Computed values

formula & system & method & remark & result \\
\hline
atomic H adsorbed on Ni/Si-terminated NiSi(111) precovered with 2.6 H per nm² & lateral cell area: 1.54 nm² & rev-vdW-DF2 & this method missed its lab check on clean surfaces; the layer rearranges into a higher form than its reference, and a lower one may exist & formation energy with H2(g) as the reference state -0.22 eV \\
hydrolysis of the Si–O bond of Si(OSiH3)2(CH3)-OSiH3 (a low-k organosilicate cluster model) in aqueous solution & extra explicit H2O: 3, medium: pure water, mechanism: associative & DLPNO-CCSD(T)/CBS//B3LYP-D4 plus ωB97M-V/SMD solvation & this method missed its lab check; the change with temperature is unreliable & log10 k (Eyring, per bond, k in s⁻¹, 80 °C, pure water) -7.8; log10 k (Eyring, per bond, k in s⁻¹, 160 °C, pure water) -5.9 \\
Si(nPr)(OMe)3 adsorbed on bare Cu(111) & associative (non-dissociative) adsorption at 0.67 nm⁻² & r2SCAN+rVV10 & this method missed its lab check & E_slab+ads − E_slab − E_ads,free -1.29 eV \\
AlCl3 adsorbed on Si(100)-(2×1), with one Br on each dimer atom & coverage 0.85 per nm², intact & r2SCAN+rVV10 & - & Bader net charge on the adsorbed molecule or its fragments -0.01 e; E_vac(after adsorption) − E_vac(before adsorption) 0.75 eV \\